With SCAN, we obtain for Ga3In4Sb7 (R3m, rhombohedral) (R3m order with 43% unlike pairs) (remark: doubtful: it includes the strain energy of another functional's geometry) a relative energy taking the R3m atomic ordering with 29% unlike-species pairs as zero of 0.569 meV atom⁻¹. Calculations on Al4Ga3As7 (R3m, rhombohedral) (R3m order with 43% unlike pairs) with GFN1-xTB (tight binding) yield a relative energy taking the R3m atomic ordering with 29% unlike-species pairs as zero of -6.928 meV atom⁻¹. Calculations on Zn4Mg3O7 (R3m, rhombohedral) (R3m order with 43% unlike pairs) with rigid-ion Morse (force field) yield a relative energy taking the R3m atomic ordering with 29% unlike-species pairs as zero of -0.106 meV atom⁻¹.